Calculated properties

TPSS predicts that As substituting for Se in Sn2S3Se (Imm2) (1 in 4) (remark: doubtful: it includes the strain energy of another functional's geometry) has a substitution energy E_sub of 1.59 eV. DFT-PBEsol gives the (010) face of orthorhombic SnInPt (Pmmn) (film thickness 9.1 Å) a specific surface energy of 0.92 J m-2.